DFT results

* pristine Ru(0001), reaction Ru(dmbd)(CO)3 → C9H9O3Ru* + H* (by C-H scission; Ru(dmbd)(CO)3 = tricarbonyl(2,3-dimethylbutadiene)ruthenium) at a full inhibitor layer of acetic acid (bound by AcOH → C2H3O2* + ½ H2; 7.6 per nm²), less one molecule per cell,, 1.57 nm² cell, gas at 10 Pa: transition-state theory on rev-vdW-DF2//r2SCAN+rVV10 (remark: not checked against measurements; a product has no bond to the surface, and might desorb; assumes that the H is carried off; with estimated vibrations) log10 of the site-normalized net reaction rate in s⁻¹ at 150 °C, with competing channels neglected -24.5, log10 of the site-normalized net reaction rate in s⁻¹ at 250 °C, with competing channels neglected -20.4, log10 of the site-normalized net reaction rate in s⁻¹ at 350 °C, with competing channels neglected -17.5
* LiRhIn2 (Fm-3m), (110) top surface, current in that plane and perpendicular to [1-10], single crystal with fully diffuse surfaces: r2SCAN + a Boltzmann size-effect model (remark: not checked against measurements; its bulk resistivity comes from a calculation that missed its lab check) electrical resistivity at T = 295 K for a square cross-section interconnect line with 5 nm width 27.8 micro-ohm cm, electrical resistivity at T = 295 K for a square cross-section interconnect line with 10 nm width 18.3 micro-ohm cm, electrical resistivity at T = 295 K for a square cross-section interconnect line with 20 nm width 13.3 micro-ohm cm
* a-InGaZnO4 model prepared by cooling at 3 K/ps, O atom (bonded to 1 In, 1 Ga and 2 Zn at 1.85 to 2.42 Å), defect-free, quenched sample 3: HSE06 on r2SCAN geometries (remark: such values missed their lab check; a learned potential made the glass; the sign means little, as η is near 1) ¹⁷O quadrupole coupling C_Q (eQV_zz/h) -2.63 MHz
* RhB (P63/mmc): PBEsol unit-cell parameter a 3.3562 Å, unit-cell edge length c 4.085 Å; vs experiment: a = 3.309, c = 4.224 Å (hexagonal)
* a-In-Ga-O (cation ratio In:Ga = 3:1), O atom (bonded to 2 In and 1 Ga; to 3 In and 1 Ga without the defect; 2.13 Å from the defect) at an O vacancy holding one H (charge +1; as H on metal; the missing O was bonded to 4 In; nearest metals In at 2.1 Å, In at 2.2 Å, In at 2.3 Å, In at 3.0 Å and Ga at 3.3 Å): HSE06 on r2SCAN geometries (remark: such values missed their lab check; a learned potential made the glass) ¹⁷O quadrupole coupling C_Q (eQV_zz/h) 3.55 MHz
* gas-phase reaction SiCl3(OCH2CF3) → SiCl3 + OCH2CF3: a collision-limit estimate on ωB97M-V//PBE0-D3(BJ) (remark: not checked against measurements) log₁₀ of the upper-bound high-pressure-limit rate coefficient in s⁻¹ at 200 °C -33.9, log₁₀ of the upper-bound high-pressure-limit rate coefficient in s⁻¹ at 300 °C -24.5, log₁₀ of the upper-bound high-pressure-limit rate coefficient in s⁻¹ at 400 °C -17.8
* H adatom on Ir(211) already carrying 3.7 O atoms/nm², 1.09 nm² cell: rev-vdW-DF2 shortest adsorbate-to-substrate H–Ir bond distance 1.78 Å
* freestanding HfO2 membrane with (001) faces and 4 cation layers, derived from the polar oIII polymorph (Pca2_1), polar axis c, with 1 × (F⁻ added on the positive face and O replaced by F on the negative face) per 26 Å² cell: r2SCAN+rVV10 (remark: not checked against measurements; the k-mesh can miss a band edge) ionization energy I at the face with positive polarization charge 6.34 eV, ionization energy of the negative polar surface 7.42 eV, electron affinity χ of the positively poled surface 2.41 eV, EA (negative polar face) 3.49 eV, calculated band gap Eg (counting any surface states) 3.93 eV
* ZrO2:Sc,Nb (12.5 and 12.5 cat%, respectively) in the monoclinic P21/c phase, stress-free, one quasi-random Zr24Sc4Nb4O64 cell: r2SCAN (remark: not checked against measurements) smallest pseudocubic lattice constant 5.121 Å, intermediate pseudo-cubic cell parameter 5.192 Å, longest edge of the pseudocubic cell 5.307 Å
* a-In–Ga–Zn–O with cation ratio In:Ga:Zn = 3:1:2, O atom (bonded to 3 In; 3.59 Å from the defect) at interstitial H (charge -1; as a hydroxyl; nearest metals In at 2.3 Å, In at 2.4 Å, In at 2.4 Å, In at 2.8 Å and In at 2.9 Å): r2SCAN (remark: not checked against measurements; a learned potential made the glass; it may ionize in a larger cell; metals trap two of the electrons, and in HSE06 such forms are almost never as stable as charge +1; without the cell's charged background, about 0.2 eV higher per unit of positive charge; with the core hole its sign may differ) O 1s binding energy shift without final-state effects, relative to the O average in the defect-free film -0.74 eV, initial-state contribution to the O 1s binding energy shift, referenced to the same atom with no defect present -0.08 eV
* gaseous NFCl2, name: dichlorofluoroamine: r2SCAN-D4//ωB97X-D3(BJ) (remark: not checked against measurements; not a one-electron transition, so may not be a spectrum's first strong band) VDE of the anion (dissociated into weakly bound fragments) 3.67 eV
* aqueous oxidation of the Si-Si bond of Si(GeH3)(SiH3)(OH)-SiH3 (a cluster model of SiGe) by peracetic acid, 3 further explicit waters, etchant at 1 mol/L, multistep oxidation: PBE0-D3(BJ)/SMD//B3LYP-D4 (remark: this method missed its lab check) product-complex free energy at 25 °C, referenced to the free reactants -482.3 kJ mol⁻¹
* clean Si(100)-p(2×2) with buckled dimers, etch step (*Si)2(*SiBr)SiBr → (*Si)2SiBr2 + *Si (Br moving from its neighbour; once the site has reacted with 1 Br2), 1.18 nm² cell: r2SCAN+rVV10 (remark: this method missed its lab check on barriers; other bonds change too; the product isn't quite the equation's) Ea,rev 1.29 eV
* amorphous Si2N2O, reaction Si-N + HF → Si-F + H-N of one molecule with one Si-N bond, at one 1.73 Å bond picked for a low transition state, with the attacked Si bonded to 3 O and 1 N, and the leaving N to 3 Si at angles of 116° and 123° to the bond: transition-state theory on r2SCAN+rVV10 (remark: not checked against measurements; a learned potential made the glass; other bonds change too; the highest of 2 saddles; the attacked bond doesn't fully break; no tunnelling or back reaction) log10 of the pre-exponential factor in s⁻¹ at 25 °C, including the zero-point contribution 13.7, log10 rate coefficient (s⁻¹, molecule already at the bond, 400 °C) 10.5, log10(r/s⁻¹) for the per-bond rate r at 400 °C and an equilibrium gas pressure of 1 bar 5.4, log10 of the pre-exponential factor in s⁻¹ at 400 °C, including the zero-point contribution 12.9, log10 rate coefficient (s⁻¹, molecule already at the bond, 900 °C) 11.3, log10(r/s⁻¹) for the per-bond rate r at 900 °C and an equilibrium gas pressure of 1 bar 5.4
* ordered Hf0.5Zr0.5O2 (Pc), interstitial manganese (Mn_{i}) diffusion, an ordered alloy, path: the lowest for long-range travel along one line, charge 0: r2SCAN (remark: a change of spin could lower the barrier; a rival form or path lies close; the supercell may bias an open shell's anisotropy; not checked against measurements) minimum eigenvalue of ΔPij = Pij(saddle) − ⟨Pij(ground state)⟩, averaged over orientations, P being the elastic dipole tensor (positive for expansion) -0.9 eV, intermediate principal component of the activation elastic dipole, saddle point minus orientation-averaged ground state (positive if it expands the crystal) 5.4 eV, largest principal value of the saddle-point elastic dipole tensor relative to the orientationally averaged ground-state dipole tensor (positive for lattice expansion) 14.9 eV
* gas-phase ligand exchange Ru(C2H5)Cp(CO)2 + Al(CH3)3 → Ru(CH3)Cp(CO)2 + Al(C2H5)(CH3)2: r2SCAN-D4//ωB97X-D3(BJ) (remark: not checked against measurements; a lower saddle may exist) H(TS) − ΣH(isolated starting reactants) at 298 K for step 1 of 2 on the singlet path 106.9 kJ mol⁻¹
* gas-phase dissociation GeMe(SiH3) → Ge(SiH3) + CH3: CCSD(T)//ωB97X-D3(BJ) (remark: not checked against measurements) bond dissociation energy D_0 2.65 eV
* the reactant complex of the gas-phase ligand exchange MoO2Br2 + Al(CH3)3 → MoO2(CH3)Br + Al(CH3)2Br, singlet: ωB97X-D3(BJ) molar entropy at 298 K and 1 bar referenced to the isolated reactants -162.9 J/(mol K), O···Al separation in the additional bonding contact between the reactants 2.08 Å, Mayer bond order of the extra oxygen–aluminum bond connecting the two reactant fragments 0.29, overall charge on the first reactant's atoms by Hirshfeld (stockholder) partitioning 0.24 e
* uncovered TiN(100) compared with amorphous SiO2 having an OH density of 4.1 nm⁻², initial uptake of RuO4 after the inhibitor butylphosphonic acid (100 Pa; a full layer wherever it stays), precursor at 10 Pa: transition-state theory on r2SCAN+rVV10 (no better than guessing on published processes) (remark: this method missed its lab check on sticking probabilities; first steps on ideal surfaces, not a film's selectivity; one patch of a glass that a learned potential made; the slab has a lower form; this approach missed its lab check on selectivity; uptake on TiN(100) is rough) log₁₀ of the uptake selectivity ratio, TiN(100) over SiO2, at 150 °C -2.1, log₁₀ of the uptake selectivity ratio, TiN(100) over SiO2, at 250 °C -1.9, log₁₀ of the uptake selectivity ratio, TiN(100) over SiO2, at 350 °C -1.8
* α-cristobalite SiO2(101) with single silanols (one OH per surface Si) at 4.9 per nm², reaction Si-O-H* + HfCl4 → Si-O-HfCl3* + HCl (next cycle's ligand exchange; following O-H* + SiCl4 → O-SiCl3* + HCl and then O-SiCl3* + H2O → O-SiCl2(OH)* + HCl and then O-SiCl2(OH)* + H2O → O-SiCl(OH)2* + HCl and then O-SiCl(OH)2* + H2O → O-Si(OH)3* + HCl; the grafted Si is bonded to one O of the surface), 1.63 nm² cell: ωB97M-V//r2SCAN+rVV10 (remark: not checked against measurements) pre-reaction adsorption energy, negative when bound -1.60 eV, energy of reaction between isolated reactants and isolated products -0.67 eV, reaction energy from separated reactants to adsorbed products, before desorption -0.97 eV, E_des of the gaseous product 0.29 eV
* a-In-Ga-O (cation ratio In:Ga = 1:1), In atom (neighbours O at 2.03, 2.08, 2.09, 2.20 and 2.30 Å; nearest metal Ga at 3.22 Å; 5.12 Å from the defect) at an O vacancy (charge +1; the missing O was bonded to 3 Ga; nearest metals Ga at 1.8 Å, Ga at 2.0 Å, Ga at 2.5 Å, In at 3.4 Å and Ga at 3.9 Å): r2SCAN (remark: not checked against measurements; a learned potential made the glass; it may ionize in a larger cell; this method's Ga and In couplings were 30 to 70% too small in two measured radicals; the isotropic part lacks core polarization; this form is never the stable one in HSE06) ¹¹⁵In isotropic hyperfine coupling constant 278 MHz, smallest-magnitude principal value of the ¹¹⁵In hyperfine tensor 274 MHz, ¹¹⁵In A-tensor principal value (middle by absolute value) 275 MHz, A_max(¹¹⁵In) (hyperfine principal value of largest magnitude) 285 MHz
* gas-phase dissociative electron attachment e⁻ + SnMe(vinyl) → SnMe + C2H3⁻: ωB97M-V//ωB97X-D3(BJ) (remark: not checked against measurements) thermodynamic threshold energy at 0 K 2.08 eV
* amorphous In-Ga-Zn oxide (In:Ga:Zn = 1:3:2), O atom (bonded to 1 In and 2 Zn; 3.47 Å from the defect) at an O vacancy holding one H (charge +1; as H on metal; the missing O was bonded to 1 In and 2 Ga; nearest metals Ga at 1.9 Å, Ga at 1.9 Å, In at 2.7 Å, Zn at 3.4 Å and In at 3.5 Å): HSE06 on r2SCAN geometries (remark: such values missed their lab check; a learned potential made the glass) ¹⁷O quadrupole coupling C_Q (eQV_zz/h) 6.30 MHz
* SiBr(ads) + H(ads) → HBr(ads) + Si(ads) on Si-terminated tetragonal WSi2(112): harmonic transition-state theory on RPBE//rev-vdW-DF2 lg(kf/s⁻¹) at 200 °C, site-normalised, unit coverages -0.2, lg(kf/s⁻¹) at 300 °C, site-normalised, unit coverages 2.2, lg(kf/s⁻¹) at 400 °C, site-normalised, unit coverages 3.9, log10 of the reverse rate coefficient in s⁻¹ per surface site at 300 °C, for unit coverages of the reacting species 11.9